First-principles data

compound; symmetry; system; functional; remark; result
SrGa2(P2O7)2; P-1; (001) facet, outermost layer a half-occupied layer of SrGa, subsurface O; r2SCAN; -; surface energy 1.17 J/m2
BiInTe; Pnma; (100) surface, ending in InTe over Bi; r²SCAN+rVV10; -; "outer atoms move out from slab middle (In) -0.35 Å; outer atoms move out from slab middle (Te) 0.50 Å"
Gd2Cu2Cd; P4/mbm; (110) facet, outermost layer a half-occupied layer of Cd, subsurface Gd; r2SCAN; -; moment within spheres of topmost atoms (Gd) 7.23 μB
zinc-blende BAs; -; B-on-As antisite; r²SCAN with HSE06 band edges; further charges may be stable; "unpaired electrons (charge 0) 0.00; unpaired electrons (charge -1) 1; unpaired electrons (charge -2) 0.00"